Simulation summary

According to HSE, Bi₂Sr₃O(110) [Cmcm, orthorhombic] (11.3 Å thick film) (remark: doubtful) has a work function of 2.14 eV.
At the GGA-PBEsol level, BiZrHf(110) [I4mm, tetragonal] (7.9 Å thick film) shows a work function of 3.80 eV.
According to r²SCAN, InZn₂Au₂(101) [I4/mmm, tetragonal] (10.7 Å thick film) has a work function of 4.26 eV.
According to GGA-PBEsol, BiInTi₄N₂(112̄0) [P6̄m2, hexagonal] (8.0 Å thick film) has a work function of 3.73 eV.
At the GGA-PBEsol level, a slab model of the (010) surface of BiIn (ca. 8 Å thick, in the ordered crystal's own setting, outermost In sites occupied by Tl) shows a work function of 4.23 eV.
According to rVV10, a 2D sheet of Zr₂HfSe₃Te₃ [Cm, monoclinic] (1L) has a work function of 5.05 eV.
According to r2SCAN+SOC, Ru₃Sc₃Ge₂Si(101̄0) [P6̄2m, hexagonal] (12.0 Å thick film) has a work function of 4.02 eV.
According to SG4, a slab model of the (101̄0) surface of Sn₂Ga₃RhY₃ (ca. 12 Å thick, in the ordered crystal's own setting, outermost Sn sites occupied by Si) has a work function of 3.08 eV.
According to HSE, a (101) film of Ag6Al (about 9 Å thick ({771} on the underlying cubic axes), with Au for the outermost Ag) has a work function of 4.26 eV.
According to GGA-PBEsol, a slab model of the (101̄0) surface of InTi₃ (~10 Å thick, outermost In replaced by Al) has a work function of 4.26 eV.
According to PBEsol+SOC, Fe₄ZrSi₂(001) [P4₂/mnm, tetragonal] (3.7 Å thick film) has a work function of 4.72 eV.
At the HSE level, CuPdHf₄(110) [P4/mmm, tetragonal] (6.7 Å thick film) shows a work function of 3.85 eV.
At the r²SCAN level, Zn₅AuPd₄(110) [P4/mmm, tetragonal] (6.1 Å thick film) shows a work function of 4.57 eV.
At the GGA-PBEsol level, Ga₂InB₂Sb₅(112̄0) [R3m, rhombohedral] (6.1 Å thick film) shows a work function of 4.16 eV.
According to r²SCAN, the (110) surface of Ru4AuAl5 [P4/mmm] (4.3 Å film) has a work function of 4.69 eV.
According to r2SCAN+rVV10, CrZr₂N₃(001) [Immm, orthorhombic] (9.3 Å thick film) has a work function of 3.42 eV.
According to DFT-LDA, Rh₂Cr(0001) [P6₃/mmc, hexagonal] (12.7 Å thick film) has a work function of 4.94 eV.
At the r²SCAN level, antimony at the selenium position (site 4 of 6) in a sheet of ZrHf₄S₄Se₆ (Sb doping level: 16.7%) shows a work function of 5.74 eV.
According to GGA-PBEsol, Cu₄PtCo(112̄0) [P3̄m1, trigonal] (7.8 Å thick film) has a work function of 4.67 eV.
According to r²SCAN, the (100) surface of TaNbPd [P4/nmm] (8.2 Å film) has a work function of 3.85 eV.
According to r2SCAN+rVV10, PdCoTi₄(101) [P4/mmm, tetragonal] (11.4 Å thick film) has a work function of 3.40 eV.
At the HSE level, the (100) surface of YPtAg2 [I4/mmm] (6.0 Å film) shows a work function of 3.95 eV.
According to TASK, InTi₄(010) [Immm, orthorhombic] (7.8 Å thick film) has a work function of 3.13 eV.
According to r²SCAN, the (10-10) surface of MgLaPd2Ge2 [P-3m1] (7.5 Å film) has a work function of 4.51 eV.